Computed values

formula & space group & method & result \\
\hline
NpSbTe & P4/nmm & r²SCAN+rVV10 & mean atoms-in-molecules (AIM) basin volume for Np 22.4 Å3; mean atoms-in-molecules (AIM) basin volume for Sb 29.2 Å3; mean atoms-in-molecules (AIM) basin volume for Te 35.5 Å3 \\
Ba3InBi3 & P63/m & r²SCAN+rVV10 & mean atoms-in-molecules (AIM) basin volume for Ba 34.1 Å3; mean atoms-in-molecules (AIM) basin volume for In 36.6 Å3; mean atoms-in-molecules (AIM) basin volume for Bi 59.7 Å3 \\
Ba$_{2}$InSbTe$_{5}$ & Cmc2$_{1}$ & r²SCAN+rVV10 & mean atoms-in-molecules (AIM) basin volume for Ba 28.7 Å3; mean atoms-in-molecules (AIM) basin volume for In 23.4 Å3; mean atoms-in-molecules (AIM) basin volume for Sb 26.0 Å3; mean atoms-in-molecules (AIM) basin volume for Te 44.0 Å3 \\
Al$_{3}$GaPt$_{4}$Sr$_{2}$ & P$\bar{4}$m2 & r²SCAN & mean atoms-in-molecules (AIM) basin volume for Sr 17.6 Å3; mean atoms-in-molecules (AIM) basin volume for Pt 30.9 Å3; mean atoms-in-molecules (AIM) basin volume for Ga 15.3 Å3; mean atoms-in-molecules (AIM) basin volume for Al 7.7 Å3 \\
AlBa$_{3}$F$_{9}$ & Pnma & r²SCAN & mean atoms-in-molecules (AIM) basin volume for Ba 23.4 Å3; mean atoms-in-molecules (AIM) basin volume for Al 3.0 Å3; mean atoms-in-molecules (AIM) basin volume for F 14.9 Å3 \\
GaS$_{8}$Ti$_{5}$ & Cm & r²SCAN & mean atoms-in-molecules (AIM) basin volume for Ga 24.7 Å3; mean atoms-in-molecules (AIM) basin volume for Ti 9.3 Å3; mean atoms-in-molecules (AIM) basin volume for S 24.0 Å3 \\
La$_{2}$ScSn$_{2}$ & P4/mbm & r²SCAN & mean atoms-in-molecules (AIM) basin volume for La 26.5 Å3; mean atoms-in-molecules (AIM) basin volume for Sc 22.6 Å3; mean atoms-in-molecules (AIM) basin volume for Sn 38.6 Å3 \\
FeGe & Pnma & r²SCAN & mean atoms-in-molecules (AIM) basin volume for Fe 11.7 Å3; mean atoms-in-molecules (AIM) basin volume for Ge 15.9 Å3 \\
C$_{3}$Mo$_{2}$Sb$_{3}$Ti$_{4}$ & C2/c & r²SCAN & mean atoms-in-molecules (AIM) basin volume for Ti 9.5 Å3; mean atoms-in-molecules (AIM) basin volume for Mo 14.1 Å3; mean atoms-in-molecules (AIM) basin volume for C 12.5 Å3; mean atoms-in-molecules (AIM) basin volume for Sb 24.8 Å3 \\
Al$_{3}$Cu$_{2}$Hf$_{3}$Ir & P$\bar{6}$2m & r²SCAN & mean atoms-in-molecules (AIM) basin volume for Hf 14.7 Å3; mean atoms-in-molecules (AIM) basin volume for Ir 33.0 Å3; mean atoms-in-molecules (AIM) basin volume for Cu 22.7 Å3; mean atoms-in-molecules (AIM) basin volume for Al 8.5 Å3 \\
C$_{2}$H$_{2}$CdIN$_{3}$S & Pbcn & r²SCAN+rVV10 & mean atoms-in-molecules (AIM) basin volume for Cd 18.4 Å3; mean atoms-in-molecules (AIM) basin volume for C 8.0 Å3; mean atoms-in-molecules (AIM) basin volume for N 13.4 Å3; mean atoms-in-molecules (AIM) basin volume for H 4.6 Å3; mean atoms-in-molecules (AIM) basin volume for S 28.8 Å3; mean atoms-in-molecules (AIM) basin volume for I 48.0 Å3 \\
CoGe$_{2}$NiSr & I$\bar{4}$m2 & r²SCAN & mean atoms-in-molecules (AIM) basin volume for Sr 17.8 Å3; mean atoms-in-molecules (AIM) basin volume for Co 14.6 Å3; mean atoms-in-molecules (AIM) basin volume for Ni 14.9 Å3; mean atoms-in-molecules (AIM) basin volume for Ge 21.0 Å3 \\
Mg$_{2}$Pd$_{7}$Sb$_{2}$ & Imm2 & r²SCAN & mean atoms-in-molecules (AIM) basin volume for Mg 5.6 Å3; mean atoms-in-molecules (AIM) basin volume for Pd 19.5 Å3; mean atoms-in-molecules (AIM) basin volume for Sb 18.2 Å3 \\
Sc2IrAl & P4/mmm & r²SCAN & mean atoms-in-molecules (AIM) basin volume for Sc 10.8 Å3; mean atoms-in-molecules (AIM) basin volume for Ir 26.8 Å3; mean atoms-in-molecules (AIM) basin volume for Al 23.2 Å3 \\
mu-Co$_{6}$Ta$_{7}$ & - & r²SCAN & mean atoms-in-molecules (AIM) basin volume for Ta 15.1 Å3; mean atoms-in-molecules (AIM) basin volume for Co 13.0 Å3 \\
La$_{2}$O$_{6}$TiZn & P2$_{1}$/c & r²SCAN & mean atoms-in-molecules (AIM) basin volume for La 17.5 Å3; mean atoms-in-molecules (AIM) basin volume for Zn 8.4 Å3; mean atoms-in-molecules (AIM) basin volume for Ti 6.7 Å3; mean atoms-in-molecules (AIM) basin volume for O 12.2 Å3 \\
Ag3RuBr7 & Cm & r²SCAN+rVV10 & mean atoms-in-molecules (AIM) basin volume for Ag 22.0 Å3; mean atoms-in-molecules (AIM) basin volume for Ru 14.2 Å3; mean atoms-in-molecules (AIM) basin volume for Br 29.9 Å3 \\
In2WO6 & P2/c & r²SCAN & mean atoms-in-molecules (AIM) basin volume for In 11.7 Å3; mean atoms-in-molecules (AIM) basin volume for W 8.9 Å3; mean atoms-in-molecules (AIM) basin volume for O 12.8 Å3 \\
PtAsS & Pca21 & r²SCAN & mean atoms-in-molecules (AIM) basin volume for Pt 18.8 Å3; mean atoms-in-molecules (AIM) basin volume for As 16.6 Å3; mean atoms-in-molecules (AIM) basin volume for S 18.5 Å3 \\
Co$_{2}$La$_{3}$Zn$_{3}$ & Cmcm & r²SCAN & mean atoms-in-molecules (AIM) basin volume for La 24.7 Å3; mean atoms-in-molecules (AIM) basin volume for Co 19.1 Å3; mean atoms-in-molecules (AIM) basin volume for Zn 21.3 Å3 \\
AgAl$_{2}$GaLa & Imm2 & r²SCAN & mean atoms-in-molecules (AIM) basin volume for La 23.3 Å3; mean atoms-in-molecules (AIM) basin volume for Ag 24.2 Å3; mean atoms-in-molecules (AIM) basin volume for Ga 24.9 Å3; mean atoms-in-molecules (AIM) basin volume for Al 15.7 Å3 \\
As$_{4}$CoFe & P2/m & r²SCAN & mean atoms-in-molecules (AIM) basin volume for Fe 10.6 Å3; mean atoms-in-molecules (AIM) basin volume for Co 11.1 Å3; mean atoms-in-molecules (AIM) basin volume for As 17.5 Å3 \\
Hf$_{2}$Zr & Cmcm & r²SCAN & mean atoms-in-molecules (AIM) basin volume for Hf 23.7 Å3; mean atoms-in-molecules (AIM) basin volume for Zr 20.8 Å3 \\
GaMg$_{3}$Pt$_{2}$Y$_{3}$ & P$\bar{6}$2m & r²SCAN & mean atoms-in-molecules (AIM) basin volume for Y 16.8 Å3; mean atoms-in-molecules (AIM) basin volume for Mg 7.5 Å3; mean atoms-in-molecules (AIM) basin volume for Pt 39.8 Å3; mean atoms-in-molecules (AIM) basin volume for Ga 42.1 Å3 \\